First-principles data

hybrid DFT (HSE06) predicts that CoCuPd8 (Cmmm) has a near-Fermi-level density of states (DOS, window half-width ≈ 0.2 eV) of 0.507 states/eV per atom, a spin polarization near the Fermi level of -62.16 % and a maximum local spin moment of 2.555 μ_B.
HSEsol gives Au2CaSi2 (I4/mmm) a near-Fermi-level density of states (DOS, window half-width ≈ 0.2 eV) of 0.238 states/eV per atom.
HSE12 gives C11b AlCr2 (+2% [100] uniaxial strain, lateral dimensions fixed) a near-Fermi-level density of states (DOS, window half-width ≈ 0.2 eV) of 0.382 states/eV per atom, a Fermi velocity averaged over the Fermi surface of 5.723 10⁵ m/s, an E_strain of 6.369 meV/atom and a σ (uniaxial, tension positive) of 8.117 GPa.
TASK predicts that S6WZr2 (C2/m) has a near-Fermi-level density of states (DOS, window half-width ≈ 0.2 eV) of 0.526 states/eV per atom.
r2SCAN-L predicts that In3SbSe2 (I4/mmm) (+2.4% [110] uniaxial strain, lateral dimensions fixed) has a near-Fermi-level density of states (DOS, window half-width ≈ 0.2 eV) of 0.323 states/eV per atom, an E_strain of 3.459 meV/atom and a σ (uniaxial, tension positive) of 1.812 GPa.
r2SCAN+rVV10 predicts that CaLaPt (Cmcm) has a near-Fermi-level density of states (DOS, window half-width ≈ 0.2 eV) of 0.786 states/eV per atom.
DFT (LDA) gives 2H-NbSe2 ((0001) biaxial strain, ε = +1.5%) a near-Fermi-level density of states (DOS, window half-width ≈ 0.2 eV) of 1.002 states/eV per atom, an E_strain of 5.900 meV/atom and a ⟨σ_∥⟩ (tension positive) of 2.850 GPa.
DFT (LDA) gives ordered Rh2Ga0.5Al0.5Sn (Pmmm) a near-Fermi-level density of states (DOS, window half-width ≈ 0.2 eV) of 0.355 states/eV per atom.
DFT (r2SCAN) gives Al5AsN2P2 (R3m) (uniaxial strain ε = -3% along [1-100]) a near-Fermi-level density of states (DOS, window half-width ≈ 0.2 eV) of 0.034 states/eV per atom, an E_strain of 6.445 meV/atom and a σ (uniaxial, tension positive) of -4.235 GPa.
optB86b-vdW predicts that BaNi3O4 (Cmmm) (in the unit cell of BaCu3O4) has a near-Fermi-level density of states (DOS, window half-width ≈ 0.2 eV) of 0.549 states/eV per atom, a spin polarization near the Fermi level of -76.97 % and a maximum local spin moment of 1.009 μ_B.
r2SCAN+SOC gives BaGaSr2 (P4mm) a near-Fermi-level density of states (DOS, window half-width ≈ 0.2 eV) of 0.752 states/eV per atom and a Fermi velocity averaged over the Fermi surface of 3.273 10⁵ m/s.
DFT (PBEsol) gives Mo3Cu (Pm-3n) a near-Fermi-level density of states (DOS, window half-width ≈ 0.2 eV) of 0.770 states/eV per atom, a polycrystalline shear modulus in the Voigt-Reuss-Hill approximation of 108.2 GPa, an aggregate Young's modulus Y (VRH) of 284.6 GPa, an elastic stiffness coefficient c11 of 480.2 GPa, an elastic stiffness coefficient c12 of 145.9 GPa and an elastic stiffness coefficient c44 of 80.23 GPa.